DFT results

PbY2ZrO6 [R3] by r2SCAN meta-GGA → D_calc 6.54 g/cm3, energy relative to competing phases 96 meV per atom, atomization energy per atom 6.61 eV atom⁻¹
VTi2TeSe4 [P-1] by r²SCAN+rVV10 → D_calc 5.52 g/cm3, energy relative to competing phases 52 meV per atom, atomization energy per atom 4.63 eV atom⁻¹, DOS(EF) 0.06 per eV per atom
WNbInN4 [Cc] by r2SCAN meta-GGA → D_calc 8.50 g/cm3, energy relative to competing phases 69 meV per atom, atomization energy per atom 5.70 eV atom⁻¹
MoRh8 [P-6m2] by r2SCAN meta-GGA → D_calc 12.23 g/cm3, atomization energy per atom 5.57 eV atom⁻¹, DOS(EF) 1.186 per eV per atom
ScCsFr2F6 [Fm-3m] by r2SCAN meta-GGA → D_calc 5.40 g/cm3, energy relative to competing phases -5 meV per atom
Cr14Ni3Al4B14 [Cmmm] by r2SCAN meta-GGA → D_calc 6.13 g/cm3, energy relative to competing phases 6 meV per atom, atomization energy per atom 5.14 eV atom⁻¹, DOS(EF) 0.42 per eV per atom
ErH6B [P21/c], no spin by r²SCAN+rVV10 → D_calc 4.59 g/cm3
Ti2Ni4P3 [P-62m] by r²SCAN+rVV10 → D_calc 6.53 g/cm3, energy relative to competing phases 4 meV per atom, atomization energy per atom 5.40 eV atom⁻¹, DOS(EF) 0.68 per eV per atom
CrS2 [I-42d] by r²SCAN+rVV10 → D_calc 2.92 g/cm3, energy relative to competing phases 403 meV per atom, atomization energy per atom 3.78 eV atom⁻¹, DOS(EF) 0.40 per eV per atom
ZnZrN2 [Pna21] by r2SCAN meta-GGA → D_calc 5.66 g/cm3, energy relative to competing phases 59 meV per atom, atomization energy per atom 5.25 eV atom⁻¹
RuLaF7 [P212121] by r²SCAN+rVV10 → D_calc 5.67 g/cm3, energy relative to competing phases 39 meV per atom, atomization energy per atom 4.97 eV atom⁻¹
GaThSi [P-4m2] by r2SCAN meta-GGA → D_calc 8.55 g/cm3, energy relative to competing phases 18 meV per atom, atomization energy per atom 5.15 eV atom⁻¹, DOS(EF) 0.66 per eV per atom
NiB8 [C2/m] by r2SCAN meta-GGA → D_calc 3.53 g/cm3, energy relative to competing phases 81 meV per atom, atomization energy per atom 5.99 eV atom⁻¹, DOS(EF) 0.14 per eV per atom
PbTl5Si3 [I4/mmm] by r2SCAN meta-GGA → D_calc 9.23 g/cm3, energy relative to competing phases 269 meV per atom, atomization energy per atom 2.76 eV atom⁻¹, DOS(EF) 0.46 per eV per atom
Mn2IrO6 [P21/c] by r²SCAN+U → D_calc 7.53 g/cm3, energy relative to competing phases 8 meV per atom
InScZnSe4 [I4/mcm] by r²SCAN+rVV10 → D_calc 5.47 g/cm3, energy relative to competing phases 264 meV per atom, atomization energy per atom 3.69 eV atom⁻¹, DOS(EF) 0.04 per eV per atom